transition-state theory on PBE0-D3(BJ) predicts that the gas-phase reaction BMe2(NiPr2) → BHMe2 + iPrN=CMe2 (remark: not checked against measurements) has a log10 of the high-pressure rate constant in s⁻¹ (200 °C) of -9.2, a log10 of the high-pressure rate constant in s⁻¹ (300 °C) of -5.2 and a log10 of the high-pressure rate constant in s⁻¹ (400 °C) of -2.3.
transition-state theory on ωB97M(2)//PBE0-D3(BJ) predicts that the gas-phase reaction SeH(nPr) → SeH2 + propene (remark: not checked against measurements) has a log10 of the high-pressure rate constant in s⁻¹ (200 °C) of -17.1, a log10 of the high-pressure rate constant in s⁻¹ (300 °C) of -11.7 and a log10 of the high-pressure rate constant in s⁻¹ (400 °C) of -7.8.
transition-state theory on ωB97M-V//PBE0-D3(BJ) gives the gas-phase reaction Ti(OEt)4 → TiH(OEt)3 + MeCHO (remark: not checked against measurements; the saddle lies below the separated products) a log10 of the high-pressure rate constant in s⁻¹ (200 °C) of -9.5, a log10 of the high-pressure rate constant in s⁻¹ (300 °C) of -5.5 and a log10 of the high-pressure rate constant in s⁻¹ (400 °C) of -2.6.
transition-state theory on r2SCAN-D4//PBE0-D3(BJ) gives the gas-phase reaction Hf(tBu)4 → HfH(tBu)3 + Me2C=CH2 (remark: not checked against measurements) a log10 of the high-pressure rate constant in s⁻¹ (200 °C) of -3.5, a log10 of the high-pressure rate constant in s⁻¹ (300 °C) of -0.5 and a log10 of the high-pressure rate constant in s⁻¹ (400 °C) of 1.6.
transition-state theory on ωB97M-V//PBE0-D3(BJ) gives the gas-phase reaction P(NMe2)3 → PH(NMe2)2 + MeN=CH2 (remark: not checked against measurements) a log10 of the high-pressure rate constant in s⁻¹ (200 °C) of -16.9, a log10 of the high-pressure rate constant in s⁻¹ (300 °C) of -11.5 and a log10 of the high-pressure rate constant in s⁻¹ (400 °C) of -7.7.
transition-state theory on ωB97M-V//PBE0-D3(BJ) predicts that the gas-phase reaction Mg(NEt2)2 → MgH(NEt2) + EtN=CHMe (remark: not checked against measurements; the saddle lies below the separated products) has a log10 of the high-pressure rate constant in s⁻¹ (200 °C) of -0.8, a log10 of the high-pressure rate constant in s⁻¹ (300 °C) of 1.7 and a log10 of the high-pressure rate constant in s⁻¹ (400 °C) of 3.5.
transition-state theory on ωB97M(2)//PBE0-D3(BJ) gives the gas-phase reaction TeH(iBu) → TeH2 + Me2C=CH2 (remark: not checked against measurements) a log10 of the high-pressure rate constant in s⁻¹ (200 °C) of -9.6, a log10 of the high-pressure rate constant in s⁻¹ (300 °C) of -5.3 and a log10 of the high-pressure rate constant in s⁻¹ (400 °C) of -2.2.
transition-state theory on r2SCAN-D4//ωB97M-V gives the gas-phase reaction BiH2Cl → BiH + HCl (remark: not checked against measurements; the products need a change of spin) a log10 of the high-pressure rate constant in s⁻¹ (200 °C) of -1.6, a log10 of the high-pressure rate constant in s⁻¹ (300 °C) of 1.1 and a log10 of the high-pressure rate constant in s⁻¹ (400 °C) of 3.0.